Computed values

We ran r²SCAN on tetragonal MnTiH4 (#123) and found that its calculated Eg (H fully extracted) is 0.00 eV.